| Crystal | Symmetry | System | Functional | Intrinsic resistivity at 300 K [μΩ-cm] | expt. |
|---|---|---|---|---|---|
| SnAg5 | R32 | same cell size and shape as Pd5Sn | DFT-PBEsol | 5.6 | - |
| VNb4 | R-3m | - | DFT-PBEsol | 29.9 | - |
| CoIrW2 | Pmmm | - | DFT-PBEsol | 10.0 | - |
| TaAgPtPd | I-4m2 | - | DFT (r2SCAN) | 53.0 | - |
| ScCuNiSn | F-43m | - | DFT-PBEsol | 25.8 | - |
| AlRh3Sr2 | R-3m | same cell size and shape as Ca2Rh3Al | DFT (r2SCAN) | 18.5 | - |
| W2RuAg | Cmmm | - | DFT-PBEsol | 15.9 | - |
| Al2PdRu | Fm-3m | - | DFT (r2SCAN) | 7.7 | - |
| Al4Ni3Pt | Im-3m | - | DFT (r2SCAN) | 9.5 | - |
| Ga2InZnBa | Imm2 | - | DFT-PBEsol | 19.1 | - |
| Pt | Fm-3m | +1% biaxial strain in (110), no Poisson relaxation | DFT (r2SCAN) | 11.6 | unstrained Pt (fcc, Fm-3m): resistivity 11 μΩ cm |
| Al3Cu2Ca | P6/mmm | - | DFT-PBEsol | 9.2 | - |
| RhNiBaGe2 | I-4m2 | - | DFT-PBEsol | 42.7 | - |
| ordered Ta0.5Nb0.5W2 | P-3m1 | - | DFT (r2SCAN) | 4.2 | - |
| PtV7 | Im-3m | - | DFT-PBEsol | 16.7 | - |
| InAg2Au | Pmmm | - | DFT-PBEsol | 5.9 | - |